Within HSE06 hybrid DFT, AgMgZr (P4/nmm, #129) is found to have a theoretical band gap E<sub>g</sub> of 0.00 eV. Cs<sub>3</sub>In<sub>3</sub>Sb<sub>2</sub> (R-3m, #166) was studied in DFT (PBEsol) (remark: doubtful: the average over energy may be far from the value at the Fermi level itself, and can even change the other way), where its D(E) averaged from about 0.2 eV below to about 0.2 eV above E<sub>F</sub> equals 1.058 states/eV per atom. Ti3GaC (Pm-3m) (-3% biaxial strain in the (001) plane) was studied in r²SCAN+SOC, where its volume per atom equals 13.6 Å³ per atom. Within vdW-DF2, cubic SrVO3 (Pm-3m) is found to have a D(E) averaged from about 0.2 eV below to about 0.2 eV above E<sub>F</sub> of 0.402 states/eV per atom, a degree of spin polarisation around E<sub>F</sub> of 47.80 % and a maximum local spin moment of 0.783 Bohr magnetons.